First-principles data

a-HfO₂ with a Cd₃Bi metal gate by r2SCAN (remark: a learned potential made the glass) => separated-electrode WF 3.984 eV, unrelaxed interfacial separation energy per unit area 0.549 J m⁻²
Ba3Mo on amorphous ZrO2 by r2SCAN (remark: a learned potential made the glass) => separated-electrode WF 2.303 eV
a-Al₂O₃ with a CoTl metal gate by r2SCAN (remark: a learned potential made the glass) => separated-electrode WF 3.626 eV, unrelaxed interfacial separation energy per unit area 0.298 J m⁻²
a-Al₂O₃ with a crystalline Ta₃TiN₄ metal gate, with 4.5 O/nm² at the interface by r2SCAN (remark: a learned potential made the glass) => separated-electrode WF 5.938 eV
a-ZrO₂ with a largely disordered NiZr metal gate by r2SCAN (remark: a learned potential made the glass) => separated-electrode WF 3.449 eV, unrelaxed interfacial separation energy per unit area 3.840 J m⁻²
Cd3Pd on amorphous ZrO2 by r2SCAN (remark: a learned potential made the glass) => separated-electrode WF 3.876 eV, unrelaxed interfacial separation energy per unit area 0.639 J m⁻²
a-Al₂O₃ with a ReTi metal gate by r2SCAN (remark: a learned potential made the glass) => separated-electrode WF 3.479 eV, unrelaxed interfacial separation energy per unit area 3.506 J m⁻²
a-ZrO₂ with a crystalline TiZrN₂ metal gate by r2SCAN (remark: a learned potential made the glass) => separated-electrode WF 2.534 eV, unrelaxed interfacial separation energy per unit area 2.209 J m⁻²
a-HfO₂ with a largely disordered Zn₃W metal gate, with 4.5 O/nm² at the interface by r2SCAN (remark: a learned potential made the glass) => separated-electrode WF 5.012 eV
a-Al₂O₃ with a Mg₃Nb metal gate by r2SCAN (remark: a learned potential made the glass) => separated-electrode WF 3.416 eV
a-ZrO₂ with a crystalline CrNb metal gate by r2SCAN (remark: a learned potential made the glass) => separated-electrode WF 3.815 eV, unrelaxed interfacial separation energy per unit area 3.077 J m⁻²
a-ZrO₂ with a crystalline Ti₃AlC₄ metal gate, with 4.5 O/nm² at the interface by r2SCAN (remark: a learned potential made the glass) => separated-electrode WF 5.125 eV
crystalline Ti3Nb on amorphous Al2O3 by r2SCAN (remark: a learned potential made the glass) => separated-electrode WF 4.048 eV, unrelaxed interfacial separation energy per unit area 4.363 J m⁻²
a-Al₂O₃ with a crystalline Tc metal gate, with 2 O/nm² at the interface by r2SCAN (remark: a learned potential made the glass) => separated-electrode WF 5.084 eV, unrelaxed interfacial separation energy per unit area 2.148 J m⁻²
a-Al₂O₃ with a crystalline Zr₃NbC₄ metal gate by r2SCAN (remark: a learned potential made the glass) => separated-electrode WF 3.418 eV, unrelaxed interfacial separation energy per unit area 1.345 J m⁻²
a-ZrO₂ with a Pd₃W metal gate by r2SCAN (remark: a learned potential made the glass) => separated-electrode WF 4.548 eV, unrelaxed interfacial separation energy per unit area 1.067 J m⁻²